First-principles data

La_Zr + V_O complex at the (100)-plane 180° domain wall in Pca2₁ orthorhombic ZrO2, reversed-tetragonal wall with registered polar layers, Q = +1, defect parts at (0, 0, 0) and (-0.25, -0.25, 0.25) in the non-polar parent's cell, O on a 3-fold site, one defect per 51 Å² of domain wall
functional: LDA on r2SCAN+rVV10 geometries
remark: not checked against measurements; uncorrected for its images' field, which can attract the wall
absolute energy difference between the two domains: 0.005 eV

hydroxylated monoclinic HfO2(-111) slab carrying 2.3 bridging and 2.3 terminal OH groups per square nanometer, band of the O-H stretch of weakly hydrogen-bonded OH bonded to Al and Hf (one mode per cell) at the reacting site after the step O-H* + AlEt3 → O-AlEt2* + C2H6, 1.3 nm² supercell
functional: DFT (PBEsol)
remark: the product may have lower forms
⟨d⟩ of the stretching bonds: 0.979 Å

adsorbate-free W(110), C atom (bonded to H, N and 2 C; one of 2 alike) of intact adsorbed SiH3(NiPr2), adsorbed at an areal density of 0.88/nm²
functional: PBEsol ΔSCF on r2SCAN+rVV10 geometries
remark: not checked against measurements; partly dissociated, with a bond stretched by over 18%; at best metastable, as a reacted form is lower; the hole is probably overscreened in this small cell; a charge-transfer final state, so the main line may lie higher
core-level C 1s binding-energy shift (relative to C bonded to H, N and 2 C in gaseous SiH3(NiPr2), after adding the adsorbate-free surface's work function): -0.72 eV

amorphous In2O3, O atom (bonded to 3 In at 2.09 to 2.16 Å) (the higher in coupling of 2 such), defect-free, quenched sample 7
functional: r2SCAN meta-GGA
remark: such values missed their lab check; a learned potential made the glass
oxygen-17 quadrupolar coupling C_Q: 6.59 MHz
quadrupolar asymmetry parameter ηQ: 0.48

gas-phase ion-pair formation e⁻ + MnCp(CO)(SMe2) → MnCp(CO)⁻ + Me2S⁺ + e⁻
functional: PBE0-D3(BJ)//ωB97X-D3(BJ)
remark: not checked against measurements
minimum energy thermochemically required for the reaction at 0 K: 8.48 eV

low-cristobalite SiO2(101) carrying 4.9 single (Q³) SiOH groups per 100 Å², reaction O-InMe2* + H → O-InMe* + CH4 (ligand's removal by a hydrogen atom; following O-H* + InMe3 → O-InMe2* + CH4; the grafted In is bonded to one O and one OH of the surface), 1.63 nm² surface cell
functional: HSE06-D3(BJ)//r2SCAN+rVV10 with a ωB97M-V cluster correction
remark: not checked against measurements; a lower path may exist; an electron probably moves, or a bond changes, on adsorption; the surface has already gained unpaired spins
activation energy, taken as the largest minimum-to-saddle rise: 0.20 eV

SiH3Cl* dissociation into SiH2Cl* and H* on Si-terminated TaSi2(10-12) with 9.2 preadsorbed Cl atoms per nm², 1.53 nm² surface supercell
functional: optB88-vdW//rev-vdW-DF2
remark: the same calculation in rev-vdW-DF2 missed its lab check on clean surfaces' barriers; the layer has a lower arrangement that the search missed; the barrier may be too high, as the path starts above the reactants' lowest state; the surface itself rearranges; counts from the reactant's rearranged layer; the top may be too high, as its layer is in a higher form than the reactant's; may include a further rebuilding of the surface; the layer is metastable; it binds differently on the clean surface
transition-state destabilization relative to the clean surface, both energies referenced to the gas (positive = less stable): 2.16 eV

silver replacing one silicon atom 2.8 Å beneath the C54-phase TiSi2(131) surface terminated by silicon and titanium, unit cell with a < b < c
functional: rev-vdW-DF2
signed vertical distance of Ag above the clean slab's top atoms: -2.79 Å
Ag displacement from the ideal lattice site: 0.06 Å
shortest Ag–Si distance: 2.57 Å
shortest Ag–Ti distance: 2.69 Å
net Bader charge of Ag: -0.64 e
maximum host-atom displacement: 0.18 Å

amorphous Ga-Zn-O with Ga:Zn = 2:1, Zn atom (bonded to 3 O at 1.83 to 1.90 Å), melt-quench model no. 6, without defects
functional: HSE06 on r2SCAN geometries
remark: such values missed their lab check; a learned potential made the glass
electric quadrupole interaction constant C_Q(⁶⁷Zn): 60.7 MHz

wurtzite GaN [P63mc], Mn on Ga's site next to interstitial F, charge -1, spin 2, about Cs symmetry, nucleus: Ga with 4 N at 1.94 to 1.95 Å, 3.19 Å from the atom with the most spin, mean of 2 alike
functional: r2SCAN on HSE06 geometries
remark: the isotropic part lacks core polarization; in a test radical the isotropic part was over 25% off the all-electron value
⁶⁹Ga isotropic hyperfine coupling: 19.7 MHz
axial hyperfine coupling constant b of ⁶⁹Ga (with A∥ = a + 2b): 1.09 MHz

manganese-containing [1-10] symmetric tilt boundary Σ11(113) in bcc molybdenum, replacing Mo, 1.01 solute atoms per nm²
functional: r2SCAN + Landauer transport
remark: this method missed its lab check on pure metals' clean boundaries; what a magnetic solute adds depends strongly on the functional; the functionals differ on the solute's moment; may not be converged
solute-induced increase in specific grain boundary resistance: 0.038 fΩ m²
specific resistance (resistance × area): 0.895 fΩ m²
mean probability of electron backscattering at the interface: 52.2 %
Landauer conductance divided by cross-sectional area: 0.5829 ×10¹⁵ S/m²

gas-phase reaction SiClF2CH3 + HF → SiClF3 + CH4
functional: transition-state theory with Eckart tunneling on r2SCAN-D4//ωB97X-D3(BJ)
remark: the same calculation in ωB97M-V missed its lab check on rates
log10 of the bimolecular rate constant in cm³/(molecule·s) at 100 °C (high-pressure limit): -31.9
log10 of the bimolecular rate constant in cm³/(molecule·s) at 200 °C (high-pressure limit): -28.1
log10 of the bimolecular rate constant in cm³/(molecule·s) at 300 °C (high-pressure limit): -25.5
log10 of the bimolecular rate constant in cm³/(molecule·s) at 400 °C (high-pressure limit): -23.7